hafnon (hafnium orthosilicate), cerium atom occupying a hafnium lattice site / r2SCAN with HSE06 band edges (remark: may be too deep; such peaks were too low in GaN; not checked against measurements) / free-to-bound emission peak (radiative hole capture, initial q = -1) 3.14 eV
Co20Si80 in the amorphous state, quenched melt, initial moments set parallel / GGA-PBEsol (remark: not fully relaxed; a learned potential made the glass) / mass density 3.93 g cm⁻³
bixbyite In2O3 [Ia-3], Al on In's site next to Mg on In's site, charge 0, spin 1/2, on the In site with 6 O at a mean 2.18 Å and the In site with 6 O at a mean 2.19 Å, about C1 symmetry, nucleus: In with 6 O at 2.13 to 2.35 Å, 2.35 Å from the atom with the most spin / HSE (remark: a lower, rearranged state exists; the isotropic part lacks core polarization) / isotropic hyperfine coupling constant a_iso for ¹¹⁵In -37.2 MHz / ¹¹⁵In dipolar hyperfine coupling T (A∥ = A_iso + 2T) -2.00 MHz
amorphous In-Ga oxide (In:Ga = 3:1), O atom (neighbours In at 2.09 Å (which has 5 O), In at 2.15 Å (6 O), In at 2.15 Å (6 O); 3.99 Å from the defect) at interstitial H (charge -1; as H on metal; nearest metals Ga at 1.6 Å, Ga at 2.9 Å, In at 2.9 Å, In at 3.0 Å and Ga at 3.2 Å) / HSE06 ΔSCF on r2SCAN geometries (remark: not checked against measurements; a learned potential made the glass; usually not the lowest form at this charge; without the cell's charged background, about 0.2 eV higher per unit of positive charge) / O 1s core-level shift (CLS) from the mean O binding energy in the pristine film -0.51 eV
rutile stannic oxide, fluorine atom occupying an oxygen lattice site next to an indium atom occupying a tin lattice site, charge +1, spin 1/2, about Cs symmetry, nucleus: Sn with 6 O at 2.05 to 2.08 Å, 4.87 Å from the atom with the most spin, mean of 2 alike / HSE (remark: the isotropic part lacks core polarization) / A(¹¹⁹Sn) principal value (smallest in magnitude) 12.2 MHz / intermediate-magnitude principal component of the tin-119 hyperfine interaction 14.6 MHz / principal ¹¹⁹Sn hyperfine coupling constant of largest magnitude 14.6 MHz
NH2/H-terminated AlN(10-10) (one NH2 on each top-layer Al, one H on each top-layer N), surface N atom (bonded to 3 Al, and to Al of the adsorbate; 1.7 Å below the adsorbate-free surface's top heavy atom) beside the adsorbed product of the step N-AlEt2* + N2H4 → N-AlEt(NHNH2)* + C2H6 (earlier: AlEt3 monomer binds at N-H and loses Et as C2H6), areal coverage of 1.08 per square nanometer / r2SCAN on r2SCAN+rVV10 geometries (remark: the product may have lower forms) / net Bader charge of the nitrogen atom in the ground state -2.40 e / Bader charge of N with the core hole (hole charge included) -1.77 e
a-SiC:H with 42 at.% H (modeled as Si40C44H60), reaction Si-C + HCl → Si-Cl + H-C of one molecule with one Si-C bond, at a representative 1.88 Å Si–C bond, with the attacked Si coordinated by 4 C, and the leaving C by 2 H and 2 Si at 107°, 108° and 111° to that bond / PBE0-D3(BJ) on r2SCAN+rVV10 geometries (remark: not checked against measurements; the glass is a bond-switching model) / energy of the pre-reaction complex relative to the gas-phase molecule and the bare glass -0.34 eV
α-Al2O3 [R-3c], Mg on Al's site, net spin 1 μB at charge 0 and 0 μB at charge -1 / HISS (remark: such values missed their lab check) / effective vibrational energy ħΩ of the charge 0 state along the 0/-1 configuration coordinate 59 meV / Franck–Condon relaxation energy in charge state -1 after a vertical transition from charge state 0 1.73 eV / dimensionless Huang–Rhys coupling constant S for the defect relaxing in charge state -1 from its charge 0 geometry 25 / effective vibrational energy ħΩ of the charge -1 state along the 0/-1 configuration coordinate 64 meV / emission FWHM at 0 K for electron capture in charge state 0 0.83 eV